Calculated properties

We ran DFT (r2SCAN) on ZrCuP (#187) and found that its reflectance (450 nm) is 49 %, its reflectance (550 nm) is 49 %, its reflectance (633 nm) is 51 % and its reflectance (650 nm) is 51 %. We ran r2SCAN+rVV10 on Na₃Sc₃USe₈ (#166) and found that its sizes of spin moments (with spin-orbit coupling, U) is 1.83 μB. When Fe₃CoB₄ (#6) is calculated with DFT (r2SCAN), the field gradient Vzz (Co) is -2.43 ×10²¹ V/m², the field gradient's asymmetry (Co) is 0.80, the quadrupole coupling size (Co) is 24.6 MHz and the highest NQR line (Co) is 4.92 MHz. When Cs₅BaTaP₄ (#9) is calculated with r2SCAN+rVV10, the energy above hull is 0.0 meV/atom, the cohesive energy is 3.36 eV/atom, the density is 4.44 g/cm³ and the formation energy with spin-orbit coupling is -0.761 eV/atom.